* FeCoNi(010) slab (Imm2), t_film = 5.3 Å: EAM (force field) surface energy 1.84 J/m^2
* AuIn4(110) slab (Ccce), t_film = 8.5 Å: r²SCAN surface energy 0.55 J/m^2
* TaMoS4 (P-6m2): GGA-PBE (remark: doubtful) density of states within about 0.4 eV of the Fermi energy 0.324 states/eV per atom
* Si5Ge3 (P-43m): PET-OMAD-S (machine-learned potential) bulk modulus K 80 GPa
* ZrTa2C3 (P-3m1), (10-10) surface, 11.0 Å film: GGA-PBE computed band gap 0.00 eV
* In4GaP5 (R3m): r²SCAN (remark: doubtful: it includes the strain energy of another functional's geometry) enthalpy of formation -0.38 eV/atom
* Al5InGa2Se8, 2D sheet: AM05 (remark: doubtful) directionally averaged hole effective mass (harmonic mean) 3.697 mₑ
* Na2AuSn (F-43m): r²SCAN density of states within about 0.4 eV of the Fermi energy 0.332 states/eV per atom
* HfPtSe2Te2, Zr substituting for Hf in a sheet, 1 in 6: DFT-LDA density of states within about 0.4 eV of the Fermi energy 0.258 states/eV per atom
* TlAg (Pm-3m): GGA-PBEsol bulk modulus K 59 GPa
* CuAgZn4In2Se8 (Amm2): PET-MAD-S 1.6 (machine-learned potential) enthalpy of formation -0.69 eV/atom
* TaMo3N4 (C2/m), Mo-site W (site 1 of 2), with 16.7% tungsten: GGA-PBEsol lattice parameter a 12.40 Å, b-axis length 2.859 Å, unit-cell parameter c 4.920 Å, average bond length at the dopant site (6 nearest neighbors) 2.173 Å, change in cell volume per atom 0.167 %